We ran LDA on orthorhombic In2Al3P3S3 (Pmm2) (remark: doubtful: it includes the strain energy of another functional's geometry) and found that its formation energy per atom is -0.63 eV/atom.
When CdHgSeTe (P3m1) is calculated with PET-MAD-S 1.6 (machine-learned potential), the formation energy per atom is -0.43 eV/atom.
When orthorhombic Ba2ScBiSn2O9 (Cmmm) is calculated with MS2 (remark: doubtful: it includes the strain energy of another functional's geometry), the formation energy per atom is -2.41 eV/atom.
We ran PBEsol on monoclinic Zr3PdNi3P4 (zirconium palladium nickel phosphide) (Pm) and found that its formation energy per atom is -1.07 eV/atom.
When monoclinic V4Mn5O12 (vanadium manganese oxide) (C2/c) is calculated with PBEsol, the formation energy per atom is -1.89 eV/atom.
We ran SevenNet-0 (machine-learned potential) on triclinic AlSe2 (aluminum selenide) (P1) (remark: doubtful: it includes the strain energy of another functional's geometry) and found that its formation energy per atom is -0.61 eV/atom.
We ran LDA on tetragonal Ba2Au4CuGe3 (barium gold copper germanide) (P-4m2) (remark: doubtful: it includes the strain energy of another functional's geometry) and found that its formation energy per atom is -0.49 eV/atom.
When rhombohedral BaPbI (barium lead iodide) (R-3m) is calculated with HSE06+D3(BJ), the formation energy per atom is -1.41 eV/atom.
When tetragonal Hg2MgTe3 (mercury magnesium telluride) (I4/mmm) is calculated with r²SCAN, the formation energy per atom is -0.35 eV/atom.
We ran r²SCAN on V7Ru (Im-3m) and found that its formation energy per atom is -0.19 eV/atom.
When Mg2ScN (R-3m) is calculated with HSE06, the formation energy per atom is -0.30 eV/atom.
We ran LDA on cubic perovskite SrTaO3 (Pm-3m) (remark: doubtful: it includes the strain energy of another functional's geometry) and found that its formation energy per atom is -3.29 eV/atom.
When rhombohedral Sc-Pt-Ni-Sn compound Sc4PtNi2Sn (R-3m) is calculated with vdW-DF2, the formation energy per atom is -0.69 eV/atom.
We ran HSE06 on Zn2Cd3Hg3Se2Te6 (P1) and found that its formation energy per atom is -0.49 eV/atom.
We ran BEEF-vdW on tetragonal Sc-Pt-Ga compound Sc2Pt9Ga (P4/mmm) and found that its formation energy per atom is -0.82 eV/atom.
We ran PBEsol on tetragonal Ir-Pt-Co-Al compound IrPtCo3Al5 (P4mm) and found that its formation energy per atom is -0.75 eV/atom.